r²SCAN gives Sc2IrCuIn4 (space group Amm2) a DOS at the Fermi level (SOC included) of 0.39 per eV per atom.

r²SCAN predicts that Pt3In5Sn (space group C2/c) has a DOS at the Fermi level (SOC included) of 0.35 per eV per atom.

r²SCAN gives HfAu6In (space group C2/m) a DOS at the Fermi level (SOC included) of 0.21 per eV per atom.

r²SCAN predicts that BaIrZnGa2 (space group P4/mmm) has a DOS at the Fermi level (SOC included) of 0.61 per eV per atom.